DFT results

RhAgIn$_2$ (P4/mmm); r2SCAN; Rh 4d electron count per atom (filled states): 8.5; E$_F$-referenced center of mass of the occupied Rh 4d partial DOS: -2.39 eV; Ag 4d electron count per atom (filled states): 9.8; E$_F$-referenced center of mass of the occupied Ag 4d partial DOS: -5.53 eV; In 5s electron count per atom (filled states): 1.1; E$_F$-referenced center of mass of the occupied In 5s partial DOS: -6.63 eV
cubic potassium antimonide, 121Sb Mössbauer spectroscopy; r²SCAN+rVV10; Sb isomer shift δ (vs. InSb): 1.08 mm/s; nuclear quadrupole coupling constant of antimony: 0.00 mm/s